Computed values

PBEsol predicts that the (112̄0) facet of Co₂AgAl (P3m1) (4.0 Å slab) has a density of states within about 0.2 eV of the Fermi level of 0.969 states/eV per atom, a spin polarisation near the Fermi level of -40.29 % and a largest spin moment on one atom of 1.893 μB. PBEsol gives a neutral Cd monovacancy (VCd) in a sheet of CdZn₂Se₃ (36-atom host supercell, chemical potentials taken from the elemental phases) (remark: doubtful) a formation energy of 2.23 eV. LDA gives a Pb-on-Sn substitution (PbSn) (site 1 of 3) in Sn₃Ge₆Si (Cm) (on 1 of 9 sublattice sites) a density of states within about 0.4 eV of the Fermi level of 0.061 states/eV per atom. HSE06 gives SnSi8C (R3m) (remark: doubtful) a density of states within about 0.2 eV of the Fermi level of 0.088 states/eV per atom. r2SCAN gives a neutral O monovacancy (VO) (site 2 of 4) in BaGa₄O₇ (C2/c) (24-atom supercell) a computed widest gap near the Fermi level of 2.895 eV and a computed gap between filled and empty levels of 2.895 eV. optB86b-vdW predicts that a sheet of nickel selenide (R3̄m) (2-layer stack) has a work function of 4.84 eV. r2SCAN gives MgZr₃ (Fmmm) a lattice constant a of 6.272 Å, a lattice constant b of 6.277 Å, a lattice constant c of 9.143 Å, a density of 5.499 g/cm³, a mean distance to the nearest neighbour of 3.136 Å and a mean distance from Mg to its 12 nearest neighbours of 3.169 Å. PBEsol predicts that the (101̄1) facet of Y₄SeS₂ (R3̄m) (6.6 Å slab) has a work function of 3.54 eV. LDA predicts that a Pb-on-Ga substitution (PbGa) (site 2 of 5) in In₃Ga₅As₇Sb (P1) (on 1 of 10 sublattice sites) (remark: doubtful: it includes the strain energy of another functional's geometry) has a substitution energy of 1.18 eV. r2SCAN+SOC predicts that the (112̄0) facet of Sc₄GaGeC₂ (P6̄m2) (6.5 Å slab) has a work function of 2.60 eV. HISS predicts that Yb₂Ni₄AsP₃ (Amm2) has a computed band gap of 0.00 eV. PBEsol gives an As-on-Ti substitution (AsTi) in ecandrewsite (zinc metatitanate) (on 1 of 8 sublattice sites) a net spin moment of the cell of 0.989 μB and a largest spin moment on one atom of 0.153 μB. r2SCAN predicts that an In-on-Pb substitution (InPb) (site 1 of 3) in SrPb₃Ti₄O₁₂ (Amm2) (on 1 of 6 sublattice sites) has a lattice constant a of 7.680 Å, a lattice constant b of 7.664 Å, a lattice constant c of 8.874 Å, a mean distance from the doped site to its 4 nearest neighbours of 2.271 Å and a change in volume per atom of 1.377 %. HSE06 predicts that a Te-on-P substitution (TeP) (4-fold site) in LaRh₂P₂ (Fmmm) (on 1 of 12 sublattice sites) has a substitution energy of 2.12 eV. r2SCAN+SOC gives the (100) surface of β-MoB (Cmcm) (4.7 Å film) (remark: doubtful: it includes the strain energy of another functional's geometry) a surface energy of 3.87 J/m2. HSE06 predicts that an Ir-on-W substitution (IrW) in hP12-tungsten diboride (P6₃/mmc) (on 1 of 16 sublattice sites) has a substitution energy of 1.64 eV. HSE06 gives a neutral Zr vacancy (site 2 of 3) in YZr5N6 (C2/m) (36-atom cell) a density of states within about 0.4 eV of the Fermi level of 0.208 states/eV per atom. PBEsol predicts that a (100) film of ZrTiAs (~8 Å thick) has a lattice constant a of 3.742 Å, a lattice constant b of 14.74 Å, a mean distance to the nearest neighbour of 2.682 Å and a height between the outermost atoms of 5.852 Å. MACE-MPA-0 (machine-learned potential) gives Ti₂Ni₃Cu₃ (R32) an elastic constant C44 of 63.48 GPa, a Poisson's ratio (Hill average) of 0.369, a longitudinal speed of sound in a polycrystal of 5.388 km/s, a transverse speed of sound in a polycrystal of 2.453 km/s and an elastic Debye temperature of 353.7 K. r2SCAN+SOC gives a neutral In monovacancy (VIn) in Zr₆InAl (Pm3̄) (32-atom host supercell, chemical potentials taken from the elemental phases) a formation energy of 3.81 eV. EAM (force field) predicts that TiTa₂Mo₆ (P3̄1m) has an elastic constant C44 of 90.62 GPa, a Poisson's ratio (Hill average) of 0.309, a longitudinal speed of sound in a polycrystal of 5.628 km/s, a transverse speed of sound in a polycrystal of 2.958 km/s and an elastic Debye temperature of 388.4 K. r2SCAN gives a Si-on-Cu substitution (SiCu) in Cu₃AsS₄ (P4̄3m) (on 1 of 12 sublattice sites) a substitution energy of -0.41 eV. HSE06 gives the (100) facet of Mg₃PdCu (Cmcm) (6.7 Å slab) (remark: doubtful: it includes the strain energy of another functional's geometry) a surface energy of 0.98 J/m2. WC gives the (110) facet of Y₃Au₂Zn (P4/mmm) (12.6 Å slab) a density of states within about 0.2 eV of the Fermi level of 0.829 states/eV per atom.